Simulation summary

Within LAK on r2SCAN geometries, Si3Ge (P-4m2) with Zn on 6.25% of the Ge sites (7.5×10²⁰ cm⁻³) (ordered alloy, periodic array of neutral dopants, at the undoped r2SCAN lattice, no spin-orbit coupling) (remark: the same calculation in HSE06 missed its lab check; the band is ill-defined at some k-points; the mass is rough, as the band is strongly mixed) is found to have a hole optical effective mass of 0.426 m_e and an unscreened plasma energy ħω_p of 2.21 eV.